Computed values

Formula  Space group  Case  Functional  Remark  Result
trimolybdenum silicide  #223  rhodium impurity atoms dissolved, rich limits set by the pure elements or spontaneous vacancies, ignoring other compounds  PBEsol on r²SCAN geometries  not checked against measurements  equilibrium interstitial diffusion activation energy Q in the Mo-rich limit, measured from its lowest-energy site 7.00 eV; equilibrium interstitial diffusion activation energy Q in the Si-rich limit, measured from its lowest-energy site 6.71 eV
hafnium diboride  #191  tungsten impurity atoms dissolved, rich limits set by the pure elements or spontaneous vacancies, ignoring other compounds  DFT-r2SCAN  not checked against measurements; may not be converged with the cell's size; this route is in doubt  equilibrium interstitial diffusion activation energy Q in the Hf-rich limit, measured from its lowest-energy site 13.22 eV; equilibrium interstitial diffusion activation energy Q in the B-rich limit, measured from its lowest-energy site 16.43 eV
titanium diboride  #191  tin impurity atoms dissolved, rich limits set by the pure elements or spontaneous vacancies, ignoring other compounds  RPBE on r²SCAN geometries  not checked against measurements; may not be converged with the cell's size; this route is in doubt  equilibrium interstitial diffusion activation energy Q in the Ti-rich limit, measured from its lowest-energy site 9.69 eV; equilibrium interstitial diffusion activation energy Q in the B-rich limit, measured from its lowest-energy site 12.47 eV
zirconium diboride  #191  sodium impurity atoms dissolved, rich limits set by the pure elements or spontaneous vacancies, ignoring other compounds  PBEsol on r²SCAN geometries  not checked against measurements; may not be converged with the cell's size; this route is in doubt  equilibrium interstitial diffusion activation energy Q in the Zr-rich limit, measured from its lowest-energy site 7.70 eV; equilibrium interstitial diffusion activation energy Q in the B-rich limit, measured from its lowest-energy site 10.95 eV
niobium nitride  #187  nickel impurity atoms dissolved, rich limits set by the pure elements or spontaneous vacancies, ignoring other compounds  RPBE on r²SCAN geometries  not checked against measurements  equilibrium interstitial diffusion activation energy Q in the Nb-rich limit, measured from its lowest-energy site 6.15 eV; equilibrium interstitial diffusion activation energy Q in the N-rich limit, measured from its lowest-energy site 8.06 eV
Nb2N  P-31m  dissolved Mn, rich limits set by the pure elements or spontaneous vacancies, ignoring other compounds  RPBE on r²SCAN geometries  not checked against measurements  equilibrium interstitial diffusion activation energy Q in the Nb-rich limit, measured from its lowest-energy site 3.80 eV; equilibrium interstitial diffusion activation energy Q in the N-rich limit, measured from its lowest-energy site 5.01 eV
dititanium nitride  #136  palladium impurity atoms dissolved, rich limits set by the pure elements or spontaneous vacancies, ignoring other compounds  RPBE on r²SCAN geometries  not checked against measurements  equilibrium interstitial diffusion activation energy Q in the Ti-rich limit, measured from its lowest-energy site 1.59 eV; equilibrium interstitial diffusion activation energy Q in the N-rich limit, measured from its lowest-energy site 3.36 eV
dinickel silicide  #62  manganese impurity atoms dissolved, rich limits set by the pure elements or spontaneous vacancies, ignoring other compounds  optB86b-vdW on r²SCAN geometries  not checked against measurements  equilibrium interstitial diffusion activation energy Q in the Ni-rich limit, measured from its lowest-energy site 4.35 eV; equilibrium interstitial diffusion activation energy Q in the Si-rich limit, measured from its lowest-energy site 4.30 eV
tantalum nitride  #187  gold impurity atoms dissolved, rich limits set by the pure elements or spontaneous vacancies, ignoring other compounds  RPBE on r²SCAN geometries  not checked against measurements  equilibrium interstitial diffusion activation energy Q in the Ta-rich limit, measured from its lowest-energy site 10.34 eV; equilibrium interstitial diffusion activation energy Q in the N-rich limit, measured from its lowest-energy site 12.23 eV
RhSi  Pnma  dissolved Re, rich limits set by the pure elements or spontaneous vacancies, ignoring other compounds  DFT-r2SCAN  not checked against measurements  equilibrium interstitial diffusion activation energy Q in the Rh-rich limit, measured from its lowest-energy site 3.80 eV; equilibrium interstitial diffusion activation energy Q in the Si-rich limit, measured from its lowest-energy site 5.49 eV
TiSi2  Cmcm  dissolved Pt, rich limits set by the pure elements or spontaneous vacancies, ignoring other compounds  RPBE on r²SCAN geometries  not checked against measurements  equilibrium interstitial diffusion activation energy Q in the Ti-rich limit, measured from its lowest-energy site 5.25 eV; equilibrium interstitial diffusion activation energy Q in the Si-rich limit, measured from its lowest-energy site 4.56 eV
titanium nitride  #225  chromium impurity atoms dissolved, rich limits set by the pure elements or spontaneous vacancies, ignoring other compounds  PBEsol on r²SCAN geometries  not checked against measurements  equilibrium interstitial diffusion activation energy Q in the Ti-rich limit, measured from its lowest-energy site 6.25 eV; equilibrium interstitial diffusion activation energy Q in the N-rich limit, measured from its lowest-energy site 8.79 eV